Calculated properties

compound, space group, system, theory, remark, result, measured
Ti2Hf2O, "P4/mmm, tetragonal", uniaxial strain ∥ [110]: -1%, PET-OMAD-S (machine-learned potential), -, lowest ω_opt(Γ) (< 0 if imaginary) 122.8 cm-1, -
ZnBaTe2O7, "Ama2, orthorhombic", ε_biax = -3% in the (001) plane, DFT (PBEsol), -, lowest ω_opt(Γ) (< 0 if imaginary) 30.65 cm-1, -
SnZnCl6, "R-3, rhombohedral", -, DFT (PBEsol), -, lowest ω_opt(Γ) (< 0 if imaginary) 63.05 cm-1, -
Nb3Te4, "P63/m, hexagonal", -, DFT (r2SCAN), -, lowest ω_opt(Γ) (< 0 if imaginary) 52.18 cm-1, -
K2NaTlI4, P2/m, -, PET-OMat-S (machine-learned potential), -, lowest ω_opt(Γ) (< 0 if imaginary) 25.36 cm-1, -
ordered Ge0.875Sn0.125, "Cm, monoclinic", -, GFN1-xTB (tight binding), -, lowest ω_opt(Γ) (< 0 if imaginary) 42.70 cm-1, -
MgSe, "P42/mnm, tetragonal", ε_biax = +0.8% in the (100) plane, PBEsol+D4, -, lowest ω_opt(Γ) (< 0 if imaginary) 33.68 cm-1; direction-averaged optical dielectric constant 4.729; directionally averaged long-wavelength refractive index 2.175, "unstrained MgSe (phase not stated): refractive index = 2.42 (at 589 nm); unstrained MgSe (rock-salt, Fm-3m): electronic permittivity = 5.95"
SnSc2Se, "R-3m, rhombohedral", -, DFT (PBEsol), -, lowest ω_opt(Γ) (< 0 if imaginary) 105.2 cm-1, -
PF3, "Ama2, orthorhombic", 1.5 GPa, PBEsol+D3(BJ), -, lowest ω_opt(Γ) (< 0 if imaginary) 83.51 cm-1, -
NiNbHfSi3, "Amm2, orthorhombic", -, DFT (PBEsol), -, lowest ω_opt(Γ) (< 0 if imaginary) 126.8 cm-1, -
Ir3Ga2Al, P4/mmm, +0.75% biaxial strain in the (001) plane, hybrid DFT (HSE06), -, lowest ω_opt(Γ) (< 0 if imaginary) 71.93 cm-1, -
Al7InN5AsP2, "Pm, monoclinic", -, DFT (r2SCAN), -, lowest ω_opt(Γ) (< 0 if imaginary) 80.23 cm-1, -
IrY2Si, "Amm2, orthorhombic", -, HISS, -, lowest ω_opt(Γ) (< 0 if imaginary) 92.56 cm-1, -
tetragonal YNbO4, I41/a, -, DFT (r2SCAN), -, lowest ω_opt(Γ) (< 0 if imaginary) 109.7 cm-1; direction-averaged optical dielectric constant 4.420; directionally averaged long-wavelength refractive index 2.103; refractive index difference n_e − n_o -0.065, -
CaMg2BN3, "P63/mmc, hexagonal", ε_biax = -1% in the (0001) plane, DFT (r2SCAN), -, lowest ω_opt(Γ) (< 0 if imaginary) 46.13 cm-1, -
wurtzite CdTe, "P63mc, hexagonal", uniaxial strain ∥ [0001]: -0.5%, DFT (r2SCAN), -, lowest ω_opt(Γ) (< 0 if imaginary) 27.97 cm-1, -
SnTi3S8, C2/m, -, r²SCAN+D3(BJ), -, lowest ω_opt(Γ) (< 0 if imaginary) -98.66 cm-1, -
Sc3Sb2, R-3m, on the lattice of Sc3Bi2, PET-OMAD-S (machine-learned potential), -, lowest ω_opt(Γ) (< 0 if imaginary) 56.46 cm-1, -
In2CdZr, "P4/mmm, tetragonal", -, hybrid DFT (HSE06), -, lowest ω_opt(Γ) (< 0 if imaginary) 105.3 cm-1, -
W2ZrS5Se, "Cm, monoclinic", 6 GPa, r²SCAN+rVV10, -, lowest ω_opt(Γ) (< 0 if imaginary) 52.18 cm-1, -
Li3Cl2At, "Imm2, orthorhombic", -, HISS, -, lowest ω_opt(Γ) (< 0 if imaginary) 59.66 cm-1, -
AgNb8, "I4/mmm, tetragonal", ε_biax = -0.5% in the (001) plane, PET-OMat-S (machine-learned potential), -, lowest ω_opt(Γ) (< 0 if imaginary) 100.8 cm-1, -
BiLu2SbO6, "R3, rhombohedral", "+1% biaxial strain in (0001), no Poisson relaxation", DFT (r2SCAN), doubtful, lowest ω_opt(Γ) (< 0 if imaginary) 38.29 cm-1; direction-averaged optical dielectric constant 3.961; directionally averaged long-wavelength refractive index 1.990; refractive index difference n_e − n_o -0.059, -
Hg5MgSe4Te2, "P3m1, trigonal", -, DFT (r2SCAN), -, lowest ω_opt(Γ) (< 0 if imaginary) 14.46 cm-1, -
Ni3PtO6, "R3, rhombohedral", ε_biax = +2% in the (0001) plane, DFT (PBEsol), -, lowest ω_opt(Γ) (< 0 if imaginary) 172.3 cm-1, -
Y3AlO, Pm-3m, -, WC, -, lowest ω_opt(Γ) (< 0 if imaginary) 149.1 cm-1, -
SnCd3Se4, "I-42m, tetragonal", -, DFT (r2SCAN), -, lowest ω_opt(Γ) (< 0 if imaginary) 32.42 cm-1, -
α-BeO, -, -, DFT (r2SCAN), -, lowest ω_opt(Γ) (< 0 if imaginary) 338.3 cm-1; lattice thermal conductivity (κ_xx + κ_yy + κ_zz)/3 at 300 K 353.9 W/m-K; 300 K lattice thermal conductivity (LTC) transverse to the c axis 356.8 W/m-K; c-axis component of the lattice thermal conductivity tensor at 300 K 348.3 W/m-K; Tr(κ_L)/3 at 300 K with zero isotopic mass variance 362.1 W/m-K, "thermal conductivity = 220 W/(m K), thermal conductivity = 370 W/(m K) (bromellite, in the basal plane), thermal conductivity = 260 W/(m K) (wurtzite)"
NaCaSeCl, R3m, -, PET-OMat-S (machine-learned potential), -, lowest ω_opt(Γ) (< 0 if imaginary) 87.47 cm-1; lattice thermal conductivity (κ_xx + κ_yy + κ_zz)/3 at 300 K 1.366 W/m-K; 300 K lattice thermal conductivity (LTC) transverse to the c axis 1.649 W/m-K; c-axis component of the lattice thermal conductivity tensor at 300 K 0.802 W/m-K; Tr(κ_L)/3 at 300 K with zero isotopic mass variance 1.373 W/m-K, -
AlZnPdTi, "F-43m, cubic", -, hybrid DFT (HSE06), -, lowest ω_opt(Γ) (< 0 if imaginary) 118.2 cm-1, -
ZrS2, "R-3m, rhombohedral", ε_biax = +0.5% in the (0001) plane, HSE06+D3(BJ), -, lowest ω_opt(Γ) (< 0 if imaginary) 26.43 cm-1, -
SnInZr, "Cmcm, orthorhombic", -, DFT (PBEsol), -, lowest ω_opt(Γ) (< 0 if imaginary) 66.40 cm-1, -